{"formula": "pristine (010) facet of Pnma NiSi (smallest lattice constant b)", "case": "Cl atom (bonded to Si of the surface; one of 2 alike) of reacted SOCl2 (split into OS (on Ni and Si) and 2 × Cl (on Si)), coverage 0.89 per nm²", "xc": "PBEsol ΔSCF on r2SCAN+rVV10 geometries", "remark": "not checked against measurements; the thin slab distorts; the surface is metastable, as it has a lower form; other products may be lower", "Cl 2p3/2 core-level shift (CLS) from Cl bound to S in gas-phase SOCl2 after conversion to the vacuum scale by adding the adsorbate-free surface's work function [eV]": -3.22}
{"formula": "hydroxylated (-111) face of monoclinic-phase HfO2 bearing 2.3 terminal and 2.3 bridging OH groups per square nanometer", "case": "Cl atom (bonded to Al, and to Hf of the surface) of intact adsorbed AlMe2Cl, coverage 0.76 per nm²", "xc": "PBEsol ΔSCF on r2SCAN+rVV10 geometries", "remark": "not checked against measurements", "core-level Cl 2p3/2 binding-energy shift (relative to Cl bonded to Al in gaseous AlMe2Cl) [eV]": -1.63}
{"formula": "bare (110)-oriented molybdenum surface", "case": "Cl atom (in Cl3W; bonded to W, and to 2 Mo of the surface; Cl-W 2.68 Å, Cl-surface Mo 2.60 to 2.68 Å) of the adsorbed product of the step WCl4* → WCl3* + Cl* (earlier: WCl5 dissociates at its bond to Cl), coverage 0.89 per nm²", "xc": "PBEsol ΔSCF on r2SCAN+rVV10 geometries", "remark": "not checked against measurements; the product may have lower forms", "Cl 2p3/2 core-level shift (CLS) from Cl bound to H in gas-phase HCl after conversion to the vacuum scale by adding the adsorbate-free surface's work function [eV]": -3.71}
{"formula": "NH2- and H-passivated Si(100)-2×1 (one of each per dimer, NH2 lining one side of the row and H the other)", "case": "Cl atom (in Cl2MoO; bonded to Mo; one of 2 alike) of reacted MoO2Cl2 (split into Cl2MoO (on N) and O (on Si)), coverage 0.85 per nm²", "xc": "HSE06 ΔSCF on r2SCAN+rVV10 geometries", "remark": "not checked against measurements; other products may be lower", "Cl 2p3/2 core-level shift (CLS) from the line of Cl bound to Mo in gas-phase MoO2Cl2 [eV]": -5.07}